Computed values

PBEsol+DMFT gives the (1 0 0) surface plane of tetragonal CaGe2MnPd (I-4m2, tetragonal) (d_slab = 6.2 Å) a largest persistent d-electron local moment in the paramagnet of 3.582 μB and a highest instantaneous on-site magnetic moment of the d electrons of 3.704 μB.

PBEsol+DMFT predicts that the (1 0 0) surface plane of tetragonal Co2NiPt (I4/mmm, tetragonal) (d_slab = 3.6 Å) has a largest persistent d-electron local moment in the paramagnet of 1.864 μB and a highest instantaneous on-site magnetic moment of the d electrons of 1.969 μB.